According to GGA-PBEsol, VIr2Te4Se2 in Cm has a DOS near EF (about ±0.4 eV) of 0.518 states/eV per atom, a spin polarisation in the vicinity of the Fermi level of 26.51 %, a maximum site-projected spin moment of 1.321 Bohr magnetons and a VIr2Te6–VIr2Se6 mixing energy (C2/m endmembers as reference) of 32.44 meV per atom.